Computed values

crystal, space group, system, method, remark, CBM effective mass [m0]
PbCaAgLiBr6, "R3, no. 146", -, rSCAN, -, 0.96
ordered Ca2Si0.5Ge0.5O4, "F222, no. 22", -, r2SCAN, -, 0.45
ordered Mg0.4Hg0.2Zn0.4Te, "R3m, no. 160", -, r2SCAN, -, 0.11
B5N2P2As, "Imm2, no. 44", -, r2SCAN, -, 0.31
AlBPSb, P3m1, -, r2SCAN, -, 0.26
Rb2AuCl, R-3m, -, LDA, -, 0.39
KLi2BiS4, I-42m, -, PBEsol, -, 0.55
Pb2MgSe3, "P-3m1, no. 164", (0001)-plane biaxial strain: +1.2%, LDA, -, 0.12
AgLiS, "F-43m, no. 216", -, AM05, -, 0.12
In4GeO8, "C2/m, no. 12", -, r²SCAN+rVV10, -, 0.22
Na2N3I, "P4/mbm, no. 127", -, PBEsol, -, 0.46
Na2LiH3I2ClBr3, P1, -, PBEsol, -, 0.36
ScInCl4Br2, C2, -, r2SCAN, -, 1.25
MgHgS2, R-3m, -, GLLB-SC, -, 0.31
CdCuCsTe2, "Cmme, no. 67", -, PBEsol, doubtful, 0.39
Cd2SnK2Te4, "C2/m, no. 12", -, EV93, doubtful, 0.39
ZnAgGaTe3, Cm, -, rSCAN, -, 0.08
SnPbTi2O6, P4mm, -, LDA, doubtful: it relaxed to a cell whose proportions differ from the given one's by over 8%, 0.83
Zn2HgCd3Te6, "P3m1, no. 156", -, r²SCAN+D3(BJ), -, 0.08
ordered AlP0.25As0.5Sb0.25, "R3m, no. 160", -, HISS+SOC, -, 0.32
ordered LiSn0.5Ge0.5Se2, "Cm, no. 8", -, PBEsol, -, 0.32
AuSr2As, "R3m, no. 160", -, AK13, -, 0.60
LaRbSeTe, "R3m, no. 160", -, WC, -, 0.64
NbIn3O4, "Imm2, no. 44", -, PBEsol, doubtful, 0.60
MgGeSe2, P63mc, -, LDA, -, 0.32
BeCs4Sb2, "R-3m, no. 166", -, r2SCAN, -, 0.33
aluminium orthovanadate (AlVO4), "C2/m, no. 12", -, PBEsol, doubtful, 3.44
yttrium orthotantalate (YTaO4), "Cmc2_1, no. 36", -, r2SCAN, doubtful, 1.59
YAcNa2Se4, "P2/m, no. 10", -, r2SCAN, doubtful, 0.54
Lu2MgO4, "Cmce, no. 64", -, PBEsol, -, 0.35
MgB2C2, "I4/mcm, no. 140", -, PBEsol+D3(BJ), -, 0.26
B4PAsSb2, "Amm2, no. 38", -, LDA, -, 0.31